{"formula": "W(C6H6)2(g) + 2 SiHCl3(g) + 2 H2(g) → WSi2(s) + 2 C6H6(g) + 6 HCl(g)", "xc": "r2SCAN+rVV10//rev-vdW-DF2", "remark": "this method missed its lab check, putting depositions too far uphill", "ΔE_elec of reaction [eV]": 1.12, "reaction Gibbs energy at 200 °C with all gaseous species at partial pressures of 1 bar [eV]": -0.92, "reaction Gibbs energy at 300 °C with all gaseous species at partial pressures of 1 bar [eV]": -1.34, "reaction Gibbs energy at 400 °C with all gaseous species at partial pressures of 1 bar [eV]": -1.75}
{"formula": "the reaction Ru(C2H5)Cp(CO)2(g) + 2 CH3CH2OH(g) → Ru(s) + 2 CH3CHO(g) + 7/2 C2H4(g) + 2 CO(g)", "xc": "rev-vdW-DF2", "remark": "this method missed its lab check, putting depositions too far uphill", "ΔE_elec of reaction [eV]": 4.31, "reaction Gibbs energy at 200 °C with all gaseous species at partial pressures of 1 bar [eV]": 0.42, "reaction Gibbs energy at 300 °C with all gaseous species at partial pressures of 1 bar [eV]": -0.30, "reaction Gibbs energy at 400 °C with all gaseous species at partial pressures of 1 bar [eV]": -1.00}
{"formula": "reaction 3/2 RhSi(s) + SiH2I2(g) → 1/2 Rh3Si4(s) + 1/2 SiI4(g) + H2(g)", "xc": "rev-vdW-DF2", "remark": "not checked against measurements", "ΔE_elec of reaction [eV]": -0.13, "reaction Gibbs energy at 200 °C with all gaseous species at partial pressures of 1 bar [eV]": -0.30, "reaction Gibbs energy at 300 °C with all gaseous species at partial pressures of 1 bar [eV]": -0.33, "reaction Gibbs energy at 400 °C with all gaseous species at partial pressures of 1 bar [eV]": -0.36}
{"formula": "reaction TaCp(CO)4(g) + 3 Al(CH3)3(g) → Al3Ta(s) + CpH(g) + 5/2 C2H4(g) + 4 CO(g) + 4 CH4(g)", "xc": "optB88-vdW//rev-vdW-DF2", "remark": "this method missed its lab check, putting depositions too far uphill", "ΔE_elec of reaction [eV]": 3.03, "reaction Gibbs energy at 200 °C with all gaseous species at partial pressures of 1 bar [eV]": -1.16, "reaction Gibbs energy at 300 °C with all gaseous species at partial pressures of 1 bar [eV]": -1.98, "reaction Gibbs energy at 400 °C with all gaseous species at partial pressures of 1 bar [eV]": -2.79}